Cu3CoF8 [P1] by r2SCAN+U and HSE06 (remark: signs depend on the cell's orientation) -> piezoelectric coefficient e21 -0.40 C m⁻², piezoelectric coefficient e22 -0.13 C m⁻², piezoelectric coefficient e23 -0.07 C m⁻², piezoelectric coefficient e24 0.05 C m⁻², piezoelectric coefficient e25 0.01 C m⁻², piezoelectric coefficient e26 0.02 C m⁻²
CIPS (CIPS) [Cc, No. 9] by r2SCAN+rVV10 and r2SCAN (remark: signs depend on the cell's orientation) -> piezoelectric coefficient e31 -0.02 C m⁻², piezoelectric coefficient e32 -0.03 C m⁻², piezoelectric coefficient e33 0.32 C m⁻², piezoelectric coefficient e35 0.05 C m⁻²
ordered Mg0.25Cd0.75Te [I-42m, No. 121] by r2SCAN+rVV10 and r2SCAN (remark: signs depend on the cell's orientation) -> piezoelectric coefficient e14 0.11 C m⁻², piezoelectric coefficient e36 0.11 C m⁻²
Cs4Cu3F10 [C2, No. 5] by r2SCAN and HSE06 (remark: signs depend on the cell's orientation) -> piezoelectric coefficient e34 0.00 C m⁻², piezoelectric coefficient e36 0.06 C m⁻²
Na2UTeO7 [Ama2, No. 40] by r2SCAN (remark: signs depend on the cell's orientation) -> piezoelectric coefficient e15 -0.24 C m⁻², piezoelectric coefficient e24 -0.08 C m⁻², piezoelectric coefficient e31 -0.39 C m⁻², piezoelectric coefficient e32 -0.34 C m⁻², piezoelectric coefficient e33 -0.45 C m⁻²
Ca3Mo2O7 [Cc, No. 9] by r2SCAN+U and HSE06 (remark: signs depend on the cell's orientation) -> piezoelectric coefficient e11 -0.01 C m⁻², piezoelectric coefficient e12 -0.01 C m⁻², piezoelectric coefficient e13 0.04 C m⁻², piezoelectric coefficient e15 0.08 C m⁻², piezoelectric coefficient e24 -0.12 C m⁻², piezoelectric coefficient e26 -0.04 C m⁻²
hexagonal MnScO3 by r2SCAN+U and HSE06 (remark: signs depend on the cell's orientation) -> piezoelectric coefficient e15 0.33 C m⁻², piezoelectric coefficient e31 0.13 C m⁻², piezoelectric coefficient e33 -0.04 C m⁻²
Mg3FeSi2O8 [Pmc2_1, No. 26] by r2SCAN+U and HSE06 (remark: signs depend on the cell's orientation) -> piezoelectric coefficient e15 -0.14 C m⁻², piezoelectric coefficient e24 0.00 C m⁻², piezoelectric coefficient e31 0.01 C m⁻², piezoelectric coefficient e32 0.00 C m⁻², piezoelectric coefficient e33 -0.10 C m⁻²
B2S2O9 [C2, No. 5] by r2SCAN+rVV10 and r2SCAN (remark: signs depend on the cell's orientation) -> piezoelectric coefficient e14 0.10 C m⁻², piezoelectric coefficient e16 -0.10 C m⁻², piezoelectric coefficient e21 -0.11 C m⁻², piezoelectric coefficient e22 -0.18 C m⁻², piezoelectric coefficient e23 -0.07 C m⁻², piezoelectric coefficient e25 0.00 C m⁻²
Ca5NbN5 [Cm, No. 8] by r2SCAN (remark: signs depend on the cell's orientation) -> piezoelectric coefficient e31 -0.04 C m⁻², piezoelectric coefficient e32 0.20 C m⁻², piezoelectric coefficient e33 -0.08 C m⁻², piezoelectric coefficient e35 0.18 C m⁻²
Ba2(TeO2)(TeO3) [Pm, No. 6] by r2SCAN (remark: signs depend on the cell's orientation) -> piezoelectric coefficient e31 0.08 C m⁻², piezoelectric coefficient e32 0.15 C m⁻², piezoelectric coefficient e33 0.19 C m⁻², piezoelectric coefficient e35 -0.04 C m⁻²
ZnInGaTeSe3 [P1, No. 1] by r2SCAN+rVV10 and r2SCAN (remark: signs depend on the cell's orientation) -> piezoelectric coefficient e31 0.04 C m⁻², piezoelectric coefficient e32 -0.05 C m⁻², piezoelectric coefficient e33 0.00 C m⁻², piezoelectric coefficient e34 0.02 C m⁻², piezoelectric coefficient e35 0.03 C m⁻², piezoelectric coefficient e36 -0.18 C m⁻²
La4Cu4O4Se3S [P4mm] by r2SCAN (remark: signs depend on the cell's orientation) -> piezoelectric coefficient e15 -0.08 C m⁻², piezoelectric coefficient e31 -0.03 C m⁻², piezoelectric coefficient e33 -0.07 C m⁻²
InGaAsP [R3m, No. 160] by r2SCAN+rVV10 and r2SCAN (remark: signs depend on the cell's orientation) -> piezoelectric coefficient e15 0.07 C m⁻², piezoelectric coefficient e22 0.14 C m⁻², piezoelectric coefficient e31 0.07 C m⁻², piezoelectric coefficient e33 -0.14 C m⁻²
MgZnSnSe4 [I-4] by r2SCAN+rVV10 and r2SCAN (remark: signs depend on the cell's orientation) -> piezoelectric coefficient e14 0.19 C m⁻², piezoelectric coefficient e15 0.06 C m⁻², piezoelectric coefficient e31 0.03 C m⁻², piezoelectric coefficient e36 0.18 C m⁻²
Hf2Pt2GaSb [I-42d, No. 122] by r2SCAN (remark: signs depend on the cell's orientation) -> piezoelectric coefficient e14 -0.24 C m⁻², piezoelectric coefficient e36 -0.20 C m⁻²